formula, system, theory, number of gauche defects in the chains [per cell], average number of bonds anchoring the adsorbate to the surface [per molecule], average S(molecule)–Al(surface) bond distance [Å]
pristine AlN(10-10), "ordered monolayer of the thiol C11H22S (R-SH → RS* + H*, R = undec-10-enyl, H* on a surface anion), coverage 3.24 molecules nm⁻², 1 per surface cell", rev-vdW-DF2, 0, 2, 2.46